Computed values

At the r2SCAN+SOC level, LiSr2RuO6 (space group I4/m) shows a density of states within about 0.2 eV of the Fermi level of 0.367 states/eV per atom, a largest spin moment on one atom of 0.713 μB and a largest orbital moment on one atom, in size of 0.075 μB.
According to DFT (r2SCAN), rhombohedral Mn5CoNi (space group R3m, No. 160) (+1% biaxial strain in the (0001) plane) has a density of states within about 0.2 eV of the Fermi level of 1.363 states/eV per atom, an energy relative to the unstrained cell of 4.027 meV/atom and a mean in-plane stress, positive in tension of 5.969 GPa.
At the optPBE-vdW level, tetragonal Co3Zn2 (space group P4/mmm, No. 123) (remark: doubtful) shows a density of states within about 0.2 eV of the Fermi level of 1.423 states/eV per atom and a spin polarisation near the Fermi level of -76.13 %.
According to LMBJ, BaHfSb2O8 (space group C2/m) (+1.5% biaxial strain in the (001) plane, other dimensions held) (remark: doubtful) has a hole mass (harmonic mean over directions) of 7.090 m_e.
According to r2SCAN+rVV10, hexagonal CoNiPd2 (space group P-6m2, No. 187) has a theoretical band gap of 0.0 eV.
At the HSE06+D3 level, monoclinic C3H8ClNO4 (space group P21/c, No. 14) shows a theoretical smallest direct gap of 8.334 eV.
At the MACE-MPA-0 (machine-learned potential) level, orthorhombic Ti5Pb (space group Cmmm, No. 65) (remark: doubtful: it relaxed to a cell whose proportions differ from the given one's by over 8%) shows a volume of 18 Å³/atom.
At the DFT (PBEsol) level, cubic W3Pt (space group Pm-3n, No. 223) shows a Poisson's ratio (Hill average) of 0.345, a longitudinal speed of sound in a polycrystal of 4.836 km/s, a transverse speed of sound in a polycrystal of 2.350 km/s and an elastic Debye temperature of 315.3 K.
At the PET-MAD-S 1.6 (machine-learned potential) level, monoclinic In5AlAs6 (space group Pm, No. 6) shows a shear modulus (Hill average) of 26.58 GPa, a Young's modulus (Hill average) of 69.07 GPa, a Poisson's ratio (Hill average) of 0.299, a Vickers hardness (empirical estimate) of 4.013 GPa, a longitudinal speed of sound in a polycrystal of 4.184 km/s and a transverse speed of sound in a polycrystal of 2.238 km/s.
At the r2SCAN+rVV10 level, monoclinic Hf2TiSnTe6S2 (space group P2/m, No. 10) shows a lattice constant a of 9.304 Å, a lattice constant b of 3.839 Å, a lattice constant c of 9.816 Å, a density of 6.410 g/cm³, a mean distance to the nearest neighbour of 2.683 Å and a β of the conventional cell of 90.04 °.
According to DFT (r2SCAN), trigonal NaPdAu3C6N6 (space group P312, No. 149) (at 4 GPa) has a volume of 15 Å³/atom.
At the DFT (r2SCAN) level, Sc3Ni2Ag (space group P4/mmm) shows a density of states within about 0.2 eV of the Fermi level of 0.663 states/eV per atom, a shear modulus (Hill average) of 40.41 GPa, a Young's modulus (Hill average) of 107.3 GPa, an elastic constant C11 of 154.5 GPa, an elastic constant C12 of 82.33 GPa and an elastic constant C13 of 77.74 GPa.
At the DFT (r2SCAN) level, hexagonal Rb4KNaSb2 (space group P-6m2, No. 187) shows a lattice constant a of 5.975 Å, a lattice constant c of 11.48 Å, a density of 3.029 g/cm³ and a mean distance to the nearest neighbour of 3.616 Å.
At the hybrid DFT (HSE06) level, RuIrNi3Al5 (space group P1) shows a theoretical band gap of 0.0 eV.
According to DFT (PBEsol), Pd6S (space group R-3m) has a volume of 14 Å³/atom.
According to PET-OMat-S (machine-learned potential), MgSc3Ni2 (space group P4/mmm) (remark: without LO-TO splitting) has a top optical phonon of 269 cm-1.
According to DFT (r2SCAN), tetragonal PbO2 (space group I41/amd, No. 141) (+2% biaxial strain in the (100) plane) (remark: doubtful) has a density of states within about 0.2 eV of the Fermi level of 0.513 states/eV per atom.
According to PET-OMat-S (machine-learned potential), tetragonal WTa5Al2 (space group P-4m2, No. 115) has an energy of formation of -0.1 eV/atom.
At the DFT (r2SCAN) level, monoclinic Fe3CoMn2 (space group C2/m, No. 12) (-1.6% biaxial strain in the (001) plane) shows a density of states within about 0.2 eV of the Fermi level of 1.379 states/eV per atom, a spin polarisation near the Fermi level of 3.81 % and a largest spin moment on one atom of 2.398 μB.
According to hybrid DFT (HSE06), K2Ti4O9 (space group C2/m) (-2.4% uniaxial strain along [010]) (remark: doubtful: the k-points may have missed a band edge, or a crossing of bands) has a mean electron mass of 2.18 m_e.
According to DFT (LDA), monoclinic SnGeSeTe (space group Pm, No. 6) (+1.5% biaxial strain in the (001) plane) has an energy relative to the unstrained cell of 2.715 meV/atom and a mean in-plane stress, positive in tension of 1.089 GPa.
According to r2SCAN+SOC, trigonal Ag2Ni (space group P-3m1, No. 164) (on the lattice of Pt2Ni) has a density of states within about 0.2 eV of the Fermi level of 0.617 states/eV per atom.
According to TASK, BaHfS3 (space group R-3) (remark: doubtful) has a hole mass (harmonic mean over directions) of 0.865 m_e.
According to DFT (PBEsol), tetragonal CdTaNi2 (space group P4/mmm, No. 123) has a density of states within about 0.2 eV of the Fermi level of 0.505 states/eV per atom, a mean Fermi velocity of 4.037 10⁵ m/s, a shear modulus (Hill average) of 57.03 GPa, a Young's modulus (Hill average) of 151.8 GPa, an elastic constant C11 of 215.8 GPa and an elastic constant C12 of 152.2 GPa.
According to r2SCAN+D3(BJ), tetragonal TiNbTe (space group P4/nmm, No. 129) has a volume of 21 Å³/atom.
At the HSE06+D3(BJ) level, VMoS3Se (space group P3m1) shows a theoretical band gap of 0.0 eV.
At the DFT (PBEsol) level, CdGa2O4 (space group P-42m) shows a volume of 14 Å³/atom.
At the DFT (r2SCAN) level, monoclinic Zr4IrPdP2 (space group Pm, No. 6) shows a density of states within about 0.2 eV of the Fermi level of 0.564 states/eV per atom.
In the lab, Cu2ZnSiS4 (Pmn21) shows a smallest direct gap of 3.39 eV (wurtz-stannite, single crystal, E perpendicular to c, extrapolated to 0 K, piezoreflectance). According to r2SCAN0, orthorhombic Cu2ZnSiS4 (space group Pmn21, No. 31) has a theoretical smallest direct gap of 3.688 eV.
At the DFT (LDA) level, CsCd4N2As (space group P4/mmm) (on the lattice of CsZn4N2As) shows a density of states within about 0.2 eV of the Fermi level of 0.163 states/eV per atom.
According to DFT (r2SCAN), tetragonal Ga7N5P2 (space group I-4m2, No. 119) (-1% uniaxial strain along [001]) has a volume of 14 Å³/atom.
At the WC level, monoclinic InGa6P4Sb3 (space group Cm, No. 8) (+1.5% uniaxial strain along [010]) shows an onset of strong absorption (10 per μm) of 1.603 eV, a reflectance at 589 nm of 43.41 %, a refractive index at 589 nm of 4.437, an extinction coefficient at 589 nm of 1.341, a refractive index at 193 nm of 0.867 and an extinction coefficient at 193 nm of 2.430.